Computed values

1. Pd7ZnSb2Te2 (space group I4/mmm): r2SCAN number of 4d electrons per palladium atom in filled states 9.3, DOS-weighted average of E − E_F over occupied Pd 4d states -3.00 eV, number of 3d electrons per zinc atom in filled states 10, DOS-weighted average of E − E_F over occupied Zn 3d states -6.89 eV, number of 5s electrons per antimony atom in filled states 1.7, DOS-weighted average of E − E_F over occupied Sb 5s states -9.55 eV
2. Ti4Mo3Pd intermetallic (space group Pmmm): r2SCAN electric field gradient V_zz at Pd 8.81 ×10²¹ V/m², electric field gradient asymmetry η at the palladium nucleus 0.39, absolute value of the nuclear quadrupole coupling constant of palladium 141 MHz, position of the highest-frequency peak in the palladium NQR spectrum 41.0 MHz
3. MgCu4As2 (space group P42/mnm): r2SCAN copper 3d density of states at the Fermi energy per eV per copper atom 0.080, arsenic 4s density of states at the Fermi energy per eV per arsenic atom 0.025, arsenic 4p density of states at the Fermi energy per eV per arsenic atom 0.24
4. Na2CeCuF8 (space group P-1): r2SCAN shifted to the HSE06 gap static refractive index n(0) 1.57, optical dielectric constant 2.47, n(589 nm) 1.61, long-wavelength refractive-index anisotropy 0.128, birefringence at a wavelength of 589 nm 0.169, Abbe's number 18